{"compound": "amorphous SiO2 film surface with an areal OH density of 4.1/nm²", "system": "hexafluoroacetylacetone (enol) adsorbed, 1.45 nm² supercell", "method": "r2SCAN+rVV10", "remark": "one patch of a glass that a learned potential made; the slab has a lower form", "Δμ per cell on adsorption (positive for positive end outward) [e Å]": -0.08, "zero-point energy (ZPE) contribution to the adsorption energy [eV]": 0.05, "adsorption entropy from harmonic vibrational frequencies at 250 °C and 1 bar [J/(mol K)]": -196}
{"compound": "InGaZnO4", "space_group": "P2/m", "system": "W on In's site next to a vacancy of Ga, Ga and Zn ordered in rows, charge +2, spin 1, on the In site with 6 O at a mean 2.19 Å, about C1 symmetry, nucleus: W with 7 O at 1.79 to 2.44 Å, part of the defect, 4.5 Å from the atom with the most spin", "method": "PBEsol on HSE06 geometries", "remark": "transition-metal guests' couplings missed their lab check; the PAW potential made test molecules' isotropic parts too large; the isotropic part lacks core polarization", "tungsten-183 isotropic HFCC [MHz]": -0.08}